Computed values

* anatase TiO₂(101) with 2.6 HCl per nm² adsorbed on the clean surface, periodic surface cell, 1.16 nm² in area: r2SCAN+rVV10 (remark: from a provisional projection) mean ICOHP in the starting surface of the oxygen–titanium back bonds that remain intact, surface O subsequently bonded to 1 added H -5.92 eV, back-bond strength as mean ICOHP after modification, intact O–Ti bonds of surface O bonded to 1 added H -3.78 eV